[r2SCAN] Zr5SnSi2 (I4/mcm): calculated band-gap energy = 0.00 eV
[HSE06] Rb4IO6 (R-3c): magnitude of the largest O magnetic moment within atomic spheres = 0.16 μB